DFT results

| formula | case | functional | remark | tail tilt angle θ from the surface normal [degrees] |
|---|---|---|---|---|
| bare Cu(111) | ordered monolayer of the amine C18H39N (R-NH2 → RNH2*, R = octadecyl), 4.55 molecules per nm², 1 per cell | rev-vdW-DF2 | this kind of calculation missed its lab check; such tilts were far too large | 38 |
| bare Mo(110) | ordered monolayer of the thiol C18H38S (R-SH → RS* + ½ H2, R = octadecyl), 3.58 molecules per nm², 1 per cell | rev-vdW-DF2 | this kind of calculation missed its lab check; such tilts were far too large | 50 |
| bare anatase TiO2(101) | ordered monolayer of the carboxylic acid C13H10O2 (R-COOH → RCOO* + H*, R = biphenyl-4-yl, H* on a surface anion), 2.58 molecules per nm², 1 per cell | rev-vdW-DF2 | this kind of calculation missed its lab check; such tilts were far too large | 51 |
| Al2O3(0001) (α phase, clean surface) | ordered monolayer of the amine C12H27N (R-NH2 → RNH2*, R = dodecyl), 1-molecule cell, 2.56 molecules/nm² | rev-vdW-DF2 | this kind of calculation missed its lab check; such tilts were far too large | 64 |
| adsorbate-free W(110) surface | ordered monolayer of the sulfonic acid C10H5F17O3S (R-SO3H → RSO3* + ½ H2, R = 1H,1H,2H,2H-perfluorodecyl), 1-molecule cell, 2.83 molecules/nm² | rev-vdW-DF2 | this kind of calculation missed its lab check; such tilts were far too large | 49 |
| bare (-111) surface of the monoclinic polymorph of HfO2 | ordered monolayer of the thiol C4H10S (R-SH → RS* + H*, R = butyl, H* on a surface anion), 1-molecule cell, 2.29 molecules/nm² | rev-vdW-DF2 | this kind of calculation missed its lab check; such tilts were far too large | 76 |